AlB2N3(100) surface in Imm2, orthorhombic, 5.5 Å thick film | DFT-PBE | E_vac − E_CBM: 3.10 eV
GeSiN2O, (100) surface slab, thickness ≈ 10 Å, indices referred to the ordered cell, P substituted for the outermost N | DFT-PBE | E_vac − E_CBM: 3.74 eV
titanium tin selenide (TiSnSe4) in Imma, orthorhombic, (110) surface, 5.2 Å thick film | DFT-PBEsol | E_vac − E_CBM: 5.15 eV
zinc tin trioxide(001) surface in C2/m, monoclinic, 22.6 Å thick film | DFT-PBE | E_vac − E_CBM: 5.82 eV
hafnium zirconium selenide (Hf2ZrSe6), ultrathin sheet | DFT-PBEsol | E_vac − E_CBM: 5.11 eV
LiNbO3-type ZnGeO3 in R3c, (11-20) surface, 10.2 Å film | DFT-PBE | E_vac − E_CBM: 5.83 eV
lithium hydride(110) surface in Fm-3m, cubic, 14.2 Å thick film | DFT-PBE | E_vac − E_CBM: 1.37 eV
Hg2Cd2S3Se(11-20) surface in P3m1, trigonal, 6.4 Å thick film | DFT-PBE | E_vac − E_CBM: 4.33 eV
GeSc2SeTe3(010) surface in Imm2, orthorhombic, 8.7 Å thick film | DFT-HSE06 | E_vac − E_CBM: 3.88 eV
xenotime yttrium(III) phosphate(110) surface in I4_1/amd, tetragonal, 9.7 Å thick film | PBE0 | E_vac − E_CBM: 1.73 eV
ZrHfO4 in P2/c, (001) surface, 5.3 Å film | HSE06@PBE | E_vac − E_CBM: 1.58 eV
CdBaAsF(100) surface in P4/nmm, tetragonal, 8.8 Å thick film | rSCAN | E_vac − E_CBM: 2.45 eV
indium gallium arsenide (InGa2As3) in I-4m2, tetragonal, (100) surface, 6.2 Å thick film | DFT-PBE | E_vac − E_CBM: 4.57 eV
B1 lead monoselenide(001) surface, 9.2 Å thick film | HSE06@PBE | E_vac − E_CBM: 3.53 eV; vs measured: PbSe (Fm-3m): electron affinity 4.2 eV
SiCO4(110) surface in C222_1, orthorhombic, 4.5 Å thick film | PBE+D3 | E_vac − E_CBM: 2.22 eV
MoSeTe in P63mc, sheet, 1 layer | rev-vdW-DF2 (remark: doubtful) | E_vac − E_CBM: 3.69 eV